Calculated properties

| crystal | case | method | remark | avg. ICOHP (O–Al back bonds, intact), before modification, surface O binding 1 added H [eV] | ⟨ICOHP⟩ of intact O–Al backbonds, after modification, surface O with 1 added H [eV] |
|---|---|---|---|---|---|
| rearranged form of fluorinated α-Al2O3(1-102), with terminal F and bridging F, after adsorbing 3.3 HF per nm² | 1.22 nm² cell | r2SCAN+rVV10 | a rebuilt layer, which a real surface needn't reach; from a provisional projection | -6.17 | -4.79 |